First-principles data

According to r²SCAN+rVV10, Be(0001) on MgO(110) (rock salt type) (remark: this method failed a lab check: a work of adhesion's change between two substrates) has a work of separation of 1.89 J m-2, a work of adhesion (limited to the metal's work of cohesion) of 1.89 J m-2 and an equilibrium wetting angle θ$_{eq}$ of 93 degrees.
At the r²SCAN+rVV10 with HSE06 band edges level, the tetragonal Ga$_2$AsP(001) [zincblende (100)]/tetragonal BaWO$_4$(001) heterojunction shows a valence-band edge of Ga$_2$AsP above that of BaWO$_4$ of 4.48 eV and a conduction-band edge of Ga$_2$AsP above that of BaWO$_4$ of 0.03 eV.